- cubic PZO (Pm-3m): PET-OMAD-S (machine-learned potential) (remark: without LO-TO splitting) ω<sub>max</sub>(Γ) 535 cm^-1
- Ba<sub>4</sub>PdO<sub>6</sub> (R-3c), +2.4% (10-10) biaxial strain, out-of-plane dimension fixed: r2SCAN harmonic mean of the directional hole effective masses 1.449 m₀, average in-plane stress (σ<sub>xx</sub> + σ<sub>yy</sub>)/2 (tensile > 0) 4.191 GPa
- Ba3Ti2SnO9 (P4/mmm): PBE (remark: doubtful) harmonic mean of the directional hole effective masses 1.391 m₀
- In4Se3S (P-6m2): r2SCAN harmonic mean of the directional hole effective masses 0.258 m₀
- Sm<sub>3</sub>Co<sub>11</sub>B<sub>4</sub> (P6/mmm): PBE enthalpy of formation -0.32 eV/atom
- Mn<sub>3</sub>Co<sub>2</sub>O<sub>5</sub> (R-3m), biaxially strained by -0.75% in the (11-20) plane: PBE c-axis length 35.85 angstrom, density ρ 5.960 g cm⁻³, mean nearest-neighbor separation 2.134 angstrom, shortest Mn–neighbor distance in the first coordination shell 2.109 angstrom, first-shell Mn bond distance (max.) 2.244 angstrom, ε<sub>zz</sub> (z normal to the (11-20) plane) 1.274 %
- K2AgSbCl6 (Fm-3m): PBEsol mean atomic volume 28.8 Å3/atom
- CdZnO2 (P3m1), +1.5% biaxial strain in the (0001) plane: PET-OMat-S+D3(BJ) (machine-learned potential) elastic strain energy 2.656 meV per atom, average in-plane stress (σ<sub>xx</sub> + σ<sub>yy</sub>)/2 (tensile > 0) 1.952 GPa